1. Fm-3m Ag(111)/P-3m1 CaI2(0001) Schottky contact: r2SCAN+rVV10 with HSE06 band edges (remark: this method failed a lab check: a barrier's change between two metals on one substrate) n-type Schottky barrier 1.09 eV, p-type Schottky barrier 3.19 eV
2. Fm-3m Pt(111) on F-43m SiC(110), fit 2: r2SCAN+rVV10 with HSE06 band edges (remark: this method failed a lab check: a barrier's change between two metals on one substrate) n-type Schottky barrier 1.05 eV, p-type Schottky barrier 1.17 eV; vs expt.: Pt on SiC (6H): Schottky barrier for electrons = 1.38 eV ((0001) face, n-type, not corrected for image-force lowering, internal photoemission yield)
3. R-3m Sb(0001)/Cm AlGa3N4(010) [wurtzite (11-20)] Schottky contact: r2SCAN+rVV10 with HSE06 band edges (remark: this method failed a lab check: a barrier's change between two metals on one substrate) n-type Schottky barrier 1.81 eV, p-type Schottky barrier 1.92 eV
4. Fm-3m VN(100) on Pnma Sb2Se3(101): r2SCAN+rVV10 with HSE06 band edges (remark: this method failed a lab check: a barrier's change between two metals on one substrate) n-type Schottky barrier 0.283 eV, p-type Schottky barrier 1.06 eV
5. P-3m1 Ti2O(0001)/P-3m1 SrMg2As2(10-11) Schottky contact, fit 3: r2SCAN+rVV10 with HSE06 band edges (remark: this method failed a lab check: a barrier's change between two metals on one substrate) n-type Schottky barrier 0.0966 eV, p-type Schottky barrier 1.76 eV
6. monolayer α-In2Se3 (octahedral In down) on Al(110): r2SCAN+rVV10 with HSE06 band edges (remark: the sheet didn't stay whole; this method failed a lab check: a barrier's change between two contacts, against spectra) n-type Schottky barrier -0.317 eV, p-type Schottky barrier 1.86 eV
7. Au(111) on Y2Si2O7(111) (thortveitite structure): r2SCAN+rVV10 with HSE06 band edges n-type Schottky barrier 3.36 eV
8. Fm-3m NbN(100)/F-43m BN(100) Schottky contact: r2SCAN+rVV10 with HSE06 band edges (remark: this method failed a lab check: a barrier's change between two metals on one substrate) n-type Schottky barrier 4.04 eV, p-type Schottky barrier 1.75 eV
9. Ga2AsP(110)–Ag interface: r2SCAN with HSE06 band edges (remark: this method failed a lab check: a barrier's change between two contacts on one III–V crystal; this method failed a lab check: a barrier's change between two nitrides or other such compounds on Si or Ge) n-type Schottky barrier 1.17 eV, p-type Schottky barrier 0.639 eV
10. P-6m2 MoP(0001) on Fm-3m Li2O(111): r2SCAN+rVV10 with HSE06 band edges (remark: this method failed a lab check: a barrier's change between two metals on one substrate) n-type Schottky barrier 2.26 eV, p-type Schottky barrier 4.40 eV
11. Pm-3m YZn(110)/F-43m HoNiSb(110) Schottky contact: r2SCAN+rVV10 with HSE06 band edges (remark: this method failed a lab check: a barrier's change between two metals on one substrate; 4f levels left out) n-type Schottky barrier 0.134 eV, p-type Schottky barrier 0.280 eV
12. Fm-3m NbN(100) on Pa-3 SrN2O6(100): r2SCAN+rVV10 with HSE06 band edges (remark: this method failed a lab check: a barrier's change between two metals on one substrate) n-type Schottky barrier 0.780 eV, p-type Schottky barrier 5.00 eV
13. P63/mmc Ru(0001) on Pbam Bi2Al4O9(010): r2SCAN+rVV10 with HSE06 band edges (remark: this method failed a lab check: a barrier's change between two metals on one substrate) n-type Schottky barrier 0.757 eV, p-type Schottky barrier 3.10 eV
14. Pnma Fe3C(010) on R-3m B6O(10-11): r2SCAN+rVV10 with HSE06 band edges (remark: this method failed a lab check: a barrier's change between two metals on one substrate) n-type Schottky barrier 0.911 eV, p-type Schottky barrier 1.89 eV
15. Fm-3m Pd(100)/F-43m SiC(100) Schottky contact: r2SCAN+rVV10 with HSE06 band edges (remark: this method failed a lab check: a barrier's change between two metals on one substrate) n-type Schottky barrier 0.614 eV, p-type Schottky barrier 1.61 eV; vs expt.: Pd on SiC: Schottky barrier for electrons = 1.2 eV (300 K, n-type, highest reported value)
16. Fm-3m Cu(100)/P6_3mc ZnS(10-10) Schottky contact, fit 3: r2SCAN+rVV10 with HSE06 band edges (remark: this method failed a lab check: a barrier's change between two metals on one substrate) n-type Schottky barrier 1.60 eV, p-type Schottky barrier 1.84 eV; vs expt.: Cu on ZnS: Schottky barrier for electrons = 1.75 eV (300 K)
17. Im-3m Ta(110)/I23 Bi12SiO20(110) Schottky contact, fit 2: r2SCAN+rVV10 with HSE06 band edges (remark: this method failed a lab check: a barrier's change between two metals on one substrate) n-type Schottky barrier 1.67 eV, p-type Schottky barrier 1.70 eV
18. P6222 TaGe2(10-10) on Pm-3m ScF3(110): r2SCAN+rVV10 with HSE06 band edges (remark: this method failed a lab check: a barrier's change between two metals on one substrate) n-type Schottky barrier 2.15 eV, p-type Schottky barrier 6.65 eV
19. Fm-3m Pt(100)/P4/nmm BiOBr(001) Schottky contact: r2SCAN+rVV10 with HSE06 band edges (remark: this method failed a lab check: a barrier's change between two metals on one substrate) n-type Schottky barrier -0.291 eV, p-type Schottky barrier 3.09 eV
20. Pnma NiGe(001)/P6_3/mmc SrCuAs(10-10) Schottky contact: r2SCAN+rVV10 with HSE06 band edges (remark: this method failed a lab check: a barrier's change between two metals on one substrate) n-type Schottky barrier 0.629 eV, p-type Schottky barrier -0.105 eV
21. Cmcm ZrSi2(001)/Pnma Ca2Ge(001) Schottky contact: r2SCAN+rVV10 with HSE06 band edges (remark: this method failed a lab check: a barrier's change between two metals on one substrate) n-type Schottky barrier 0.495 eV, p-type Schottky barrier 0.200 eV
22. Fm-3m Al(100)/Pca2_1 ZrO2(100) Schottky contact: r2SCAN+rVV10 with HSE06 band edges (remark: this method failed a lab check: a barrier's change between two metals on one substrate) n-type Schottky barrier 0.975 eV, p-type Schottky barrier 4.53 eV; vs expt.: Al on ZrO2: Schottky barrier for electrons = 1.6 eV (film, internal photoemission)
23. single-layer α-In2Se3 (octahedral In down) supported on Cu(110): r2SCAN+rVV10 with HSE06 band edges (remark: this method failed a lab check: a barrier's change between two contacts, against spectra) n-type Schottky barrier -0.502 eV, p-type Schottky barrier 2.04 eV
24. Sb(0001) in contact with rutile-structured SiO2(100): r2SCAN+rVV10 with HSE06 band edges n-type Schottky barrier 2.26 eV
25. Cmcm HfGe2(010)/Pmc2_1 AlGaN2(100) [wurtzite (11-20)] Schottky contact: r2SCAN+rVV10 with HSE06 band edges (remark: this method failed a lab check: a barrier's change between two metals on one substrate) n-type Schottky barrier 1.11 eV, p-type Schottky barrier 3.27 eV
26. Ag(111) in contact with BaO-ended BaTiO3(001): r2SCAN+rVV10 with HSE06 band edges n-type Schottky barrier 1.95 eV
27. a-Nd0.6Al0.4O1.5 on top of GaN: r2SCAN with hybrid band edges (remark: a learned potential made the glass; this method failed a lab check: barrier for electrons; 4f levels left out) conduction-band edge of Nd0.6Al0.4O1.5 above that of GaN 1.80 eV
28. Fm-3m Au(111)/P3_121 AlPO4(0001) Schottky contact: r2SCAN+rVV10 with HSE06 band edges (remark: this method failed a lab check: a barrier's change between two metals on one substrate) n-type Schottky barrier 3.97 eV, p-type Schottky barrier 3.87 eV
29. I4/mmm TiH2(112)/I-42d AgGaTe2(110) Schottky contact: r2SCAN+rVV10 with HSE06 band edges (remark: this method failed a lab check: a barrier's change between two metals on one substrate) n-type Schottky barrier 0.361 eV, p-type Schottky barrier 0.698 eV
30. Ag(111) in contact with SrO(001): r2SCAN+rVV10 with HSE06 band edges n-type Schottky barrier 2.66 eV
31. ZnS(001)–NiGe interface: r2SCAN with HSE06 band edges (remark: this method failed a lab check: a barrier's change between two contacts on one III–V crystal; this method failed a lab check: a barrier's change between two nitrides or other such compounds on Si or Ge) n-type Schottky barrier 1.56 eV, p-type Schottky barrier 1.80 eV
32. Im-3m W(111)/Fd-3m Si(111) Schottky contact, fit 2: r2SCAN+rVV10 with HSE06 band edges (remark: this method failed a lab check: a barrier's change between two metals on one substrate) n-type Schottky barrier 0.216 eV, p-type Schottky barrier 0.899 eV; vs expt.: W on Si: Schottky barrier for electrons = 0.66 eV (n-type, approximate typical value), Schottky barrier for holes = 0.45 eV (p-type)